| formula | space group | case | functional | remark | substitution energy [eV] |
|---|---|---|---|---|---|
| As3 In6 P2 Sb1 | C2 | Se_P defect (site 1 of 2), 1/6 substitution | PBEsol | doubtful | -0.30 |
| OII-hafnia | - | Lu_Hf defect, 1/8 substitution | SOGGA11 | doubtful | 3.14 |
| B1 Co2 La1 P1 | I4mm | K_La defect, 1/5 substitution | PET-OMat-S (machine-learned potential) | - | 2.52 |
| Pd13 Te3 | Fd3̄m | P_Te defect (site 1 of 2), 1/6 substitution | r²SCAN-L | doubtful: it includes the strain energy of another functional's geometry | -0.73 |
| CaRh6Ge3Sb | P-6m2 | Si substituting for Ge, 1 in 9 | HSE06 | - | -0.49 |
| Ba1 O9 Si4 | P6̄c2 | Ga_Si defect (6-fold site), 1/8 substitution | MACE-MPA-0+D3(BJ) (machine-learned potential) | - | 3.78 |
| Ga4 Ir1 Ni3 Y2 | C222 | Co_Ni defect (4-fold site), 1/9 substitution | PBEsol | - | 0.41 |
| C2 Si1 Zr1 | P3m1 | Nb_Zr defect, 1/9 substitution | WC | doubtful: it includes the strain energy of another functional's geometry | 0.59 |
| Sn6AsTe3S2 | C2/m | Ga substituting for Sn (site 1 of 2), 1 in 18 | HSE06 | doubtful: it includes the strain energy of another functional's geometry | 0.27 |
| MgSc6Ir5 | C2/m | Mn substituting for Ir (site 1 of 3), 1 in 10 | BEEF-vdW | doubtful: it includes the strain energy of another functional's geometry | 2.43 |
| zirconium trisulfide | P2₁/m | Ni_Zr defect, 1/8 substitution | r²SCAN+rVV10 | - | 6.17 |
| Cu2 Ge1 Te4 Zn1 | I4̄ | Si_Te defect, 1/16 substitution | HSE06 | doubtful: it includes the strain energy of another functional's geometry | 2.56 |
| Cd4 Hg2 Se1 Te5 | P3m1 | P_Te defect (site 5 of 5), 1/15 substitution | HSE06 | doubtful: it includes the strain energy of another functional's geometry | 1.63 |
| stibnite Sb2S3 | Pnma | Na substituting for Sb (3-fold site), 1 in 16 | optB86b-vdW | doubtful: it includes the strain energy of another functional's geometry | 0.10 |
| As4 La2 Mg1 Pd3 | P4̄m2 | Ca_Mg defect, 1/4 substitution | HSE06 | doubtful: it includes the strain energy of another functional's geometry | -0.19 |
| ScIn7N8 | C2/m | As substituting for N (site 1 of 4), 1 in 16 | r2SCAN | - | 3.12 |
| Al4 Ir1 Ni2 Pt1 | Cm | Pd_Ni defect (next to 8 Al, 4 Ir, 1 Ni and 1 Pt), 1/8 substitution | LDA | doubtful: it includes the strain energy of another functional's geometry | -0.39 |
| 1T-zirconium ditelluride | P3̄m1 | Lu_Zr defect, 1/9 substitution | PET-OMat-S (machine-learned potential) | doubtful: it includes the strain energy of another functional's geometry | -0.43 |
| L12 FePd₃ | - | As_Fe defect, 1/8 substitution | r2SCAN | doubtful | -0.11 |
| V3Ga2C | P4132 | In substituting for Ga, 1 in 8 | r2SCAN | - | 1.40 |
| thallium molybdate | C2 | W_Mo defect, 1/4 substitution | SCAN+rVV10 | doubtful: it includes the strain energy of another functional's geometry | -0.27 |
| Co1 Cr1 Cu2 O4 | C2/m | Cl_O defect (next to 3 Co and 1 Cu), 1/16 substitution | HSE06 | doubtful: it includes the strain energy of another functional's geometry | 3.90 |
| SrRu4Sb12 | Im-3 | Ge substituting for Sb, 1 in 24 | r2SCAN | - | 0.78 |
| barium nickelate | P6₃mc | Cs_Ba defect, 1/6 substitution | r2SCAN | doubtful | 5.13 |